First-principles data

Q: What does r2SCAN meta-GGA give for an O vacancy near the Al2O3/In-terminated InAs(001) interface (site bound to 1 Al and 2 In in InAs, 0.2 Å from interface 2, where its lower cation-terminated (001) face meets Al2O3) (remark: one site in one model; one charge is only metastable; includes a wider rearrangement of the stack; not converged with the cell's size; an unsure charge correction; the same calculation in HSE06 missed its lab check)?
A: The thermodynamic charge transition level ε(+2/0) referenced to the InAs valence band maximum is 0.78 eV.

Q: What does r2SCAN meta-GGA give for an In atom (bonded to 6 O; 3.73 Å from the defect) at interstitial H (charge +1; as a hydroxyl; nearest metals Ga at 2.4 Å, In at 2.5 Å, Zn at 2.6 Å, Zn at 2.7 Å and In at 3.2 Å) in In-Ga-Zn oxide (amorphous, 2:1:3 metal atomic ratio) (remark: such values missed their lab check, which had only other elements; a learned potential made the glass; includes a lasting rearrangement of the glass)?
A: The indium-115 quadrupolar coupling C_Q is 113 MHz and the EFG asymmetry parameter η is 0.44.

Q: What does r2SCAN meta-GGA give for oxygen incorporated on the phosphorus sublattice paired with a missing gallium atom (O_P–v_Ga) in zinc-blende gallium(III) phosphide (F-43m, no. 216) (charge 0, C3v symmetry, atom: the defect's O, with 3 Ga as neighbours)?
A: The Einstein frequency along the stiffest axis (all other atoms fixed) is 425 cm⁻¹, the Einstein-oscillator wavenumber ν̃_E for one atom vibrating along its second-stiffest axis in an otherwise rigid lattice is 424 cm⁻¹ and the ν̃_E (softest axis, all other atoms fixed) is 269 cm⁻¹.

Q: What does r2SCAN meta-GGA give for a silicon substitutional paired with the hydrogen interstitial (Si_C–H_i) in carbon (Fd-3m, no. 227) (spin magnetic moments of 1 and 0 μB in charge states 0 and -1, respectively, metastable in charge state -1) (remark: the pair isn't bound at some charges; such values missed their lab check)?
A: The luminescence band width at 0 K for capture of an electron by the defect with charge 0 is 0.29 eV and the PL FWHM (0 K, hole capture, initial charge -1) is 0.27 eV.

Q: What does r²SCAN with a full core hole give for an O atom (neighbours Ga at 1.93 Å (which has 6 O), In at 2.04 Å (6 O), In at 2.13 Å (5 O)) in amorphous InGaO_x (In/Ga = 1/5) (quenched structure 7, no defects, broadening of 1 eV, energy axis shifted so the ZnO peak matches experiment) (remark: such values missed their lab check; a learned potential made the glass)?
A: The O K-edge absorption onset at a cross section of 0.25 Mb is 531.21 eV, the E_centroid (O K-edge XAS, 528–548 eV) is 538.66 eV, the location of the 1st of 4 maxima in the O K-edge absorption cross-section is 532.6 eV, the O K-edge XAS peak position (peak 2 of 4) is 535.5 eV, the O K-edge XAS peak energy E_peak (3rd of 4) is 539.6 eV and the X-ray absorption peak energy Ep (O K edge, 4th of 4 peaks) is 545.6 eV.

Q: What does rev-vdW-DF2 give for the reaction Cu(P(CH3)3)(Cp)* → Cu(Cp)* + P(CH3)3* on Cu(111)?
A: The TS Cu···P distance (bond cleavage) is 2.50 angstrom, the ν‡ (magnitude of the imaginary frequency, fixed slab) is 68 cm⁻¹, the net Bader charge on the adsorbate in the activated complex is 0.06 e and the zero-point vibrational energy correction to the forward reaction barrier is 0.02 eV.

Q: What does r2SCAN meta-GGA give for a Zn atom (bonded to 4 O at 1.94 to 2.01 Å) in amorphous In-Ga-Zn oxide (In:Ga:Zn = 1:4:1) (defect-free, quenched sample 8) (remark: such values missed their lab check; a learned potential made the glass)?
A: The ⁶⁷Zn quadrupole coupling constant (C_Q) is 14.6 MHz and the EFG asymmetry parameter η is 0.15.

Q: What does rev-vdW-DF2 give for the dissociation of surface-bound SiCl3OCH(CH2N(CH3)2)(CH3) into surface-bound 1-dimethylamino-2-propoxide (dmap) and SiCl3 on Ni/Si-terminated NiSi(010) (axes b < a < c) (dmap: 1-dimethylamino-2-propoxide) (remark: not checked against measurements; the surface itself rearranges)?
A: The ΔEr (each adsorbed species calculated separately) is -0.89 eV.

Task: estimate the r2SCAN meta-GGA result for magnesium incorporated on the boron sublattice paired with silicon incorporated on the boron sublattice (Mg_B–Si_B) in c-boron nitride (lowest formation energy configuration for each q) (remark: not checked against measurements).
Answer: lowest eigenvalue of the elastic dipole tensor in charge state 0 (positive for lattice expansion) 37.2 eV, intermediate principal elastic dipole component, charge 0 (sign convention: positive = expansive) 41.4 eV and largest principal value of the elastic dipole tensor in charge state 0 (positive for lattice expansion) 43.8 eV

Q: What does r²SCAN+rVV10 give for the reaction O-H* + MoO2Cl2 → O-MoO2Cl* + HCl (first ligand exchange) on hydroxylated m-ZrO2(-111) surface with 2.3 nm⁻² terminal OH, 2.3 nm⁻² bridging OH and 2.3 nm⁻² H2O (periodic cell with a 1.33 nm² cross section) (remark: includes a rearrangement of the surface; other bonds change too)?
A: The vibrational zero-point contribution to the adsorption energy ΔE_ads in the pre-reaction complex is 0.03 eV.

Q: What does r²SCAN on HSE06 geometries give for germanium incorporated on the indium sublattice paired with magnesium incorporated on the indium sublattice (Ge_In–Mg_In) in bixbyite indium(III) oxide (Ia-3, no. 206) (charge +1, spin 1/2, on the In site with 6 O at a mean 2.18 Å and the In site with 6 O at a mean 2.19 Å, about C1 symmetry, nucleus: O with 1 Mg at 2.12 Å and 2 In at 2.29 to 2.32 Å, with the most spin) (remark: a lower, rearranged state exists; in a test radical the isotropic part was over 25% off the all-electron value)?
A: The ¹⁷O isotropic hyperfine coupling constant is -86.7 MHz and the anisotropic part b of the ¹⁷O hyperfine interaction (A∥ = a_iso + 2b) is -101 MHz.

Q: What does r²SCAN+rVV10 + transition-state theory with a kT/h prefactor give for a Si₂Ge-back-bonded Ge dangling bond near the interface of SiO2 with strain-free Si0.5Ge0.5(001) (1.4 Å into the Si0.5Ge0.5 from interface 1, total charge 0, reaction: Ge• + HF → Ge-F + H) (remark: one path at one site in one model; the released atom ends up bonded, not free; not checked against measurements)?
A: The common logarithm of the forward rate coefficient in s⁻¹, with zero-point correction, at 125 °C is -6.2, the common logarithm of the forward rate coefficient in s⁻¹, with zero-point correction, at 400 °C is 1.8, the log10(k_reverse [s⁻¹]) at 125 °C, incl. ZPE is -0.9 and the log10(k_reverse [s⁻¹]) at 400 °C, incl. ZPE is 5.0.

Q: What does ωB97M-V/SMD//B3LYP-D4 give for HF2⁻-induced splitting of TaO(OH)2-OTaO(OH)2 (Ta2O5 model cluster) at its Ta–O bond under aqueous conditions (plus 3 explicit H2O, etchant conc. 1 M, route beginning with attachment of the incoming group to the metal) (remark: this method missed its lab check; the metal has fewer neighbors than in many solids, so may react far more easily than its film; the metal may hold too few waters; ωB97M-V's barriers on metals are below measured ones; forms with a further bridge, which can be much lower, were left out)?
A: The activation free energy at 25 °C (largest rise from the reactants or any earlier minimum) is 68.8 kJ/mol and the log10(k_Eyring/s⁻¹) per bond at 25 °C with 1 mol/L etchant is 0.7.

Task: estimate the PBE0-D3(BJ)/SMD//B3LYP-D4 result for the H3PO4-aided breaking of the Si-Si bond by H2O under aqueous conditions in silicon modeled as the cluster SiHF2-SiH3 (extra explicit waters: 3, etchant: 1 M, mechanism: associative) (remark: this method missed its lab check; the change with temperature is unreliable).
Answer: log10(k_Eyring/s⁻¹) per bond at 80 °C with 1 mol/L etchant -3.0 and log10(k_Eyring/s⁻¹) per bond at 160 °C with 1 mol/L etchant -2.0

Task: estimate the DD-PBE0 result for interstitial F in amorphous Ga-Zn oxide (Ga:Zn = 1:2) (at a site where it rests at charge -1 as a fluoride ion, with F bonded to Zn at 2.06 Å, Zn at 2.12 Å, Zn at 2.12 Å, Fermi level at the conduction band minimum, against ½F2) (remark: a learned potential made the glass; not checked against measurements; one site in one model).
Answer: formation energy in charge state -1 -4.28 eV

Q: What does PBEsol ΔSCF on r²SCAN+rVV10 geometries give for a Zr atom (in C7H12NOZr; bonded to O, N and 5 C, and to 2 O of the surface) of the adsorbed product of the step O-Zr(C5H5)(NMe2)2* + H2O → O-Zr(C5H5)(NMe2)(OH)* + HNMe2 (earlier: ZrCp(NMe2)3 binds at O-H and loses NMe2 as HNMe2) on monoclinic HfO2(-111) hydroxylated to 2.3 bridged and 2.3 terminal OH groups/nm² (at a coverage of 0.76/nm²) (remark: not checked against measurements; the product may have lower forms; less sure for a transition metal in a compound)?
A: The Zr 3d5/2 BE shift relative to Zr with 3 N and 5 C neighbors in free ZrCp(NMe2)3 molecules is 0.87 eV.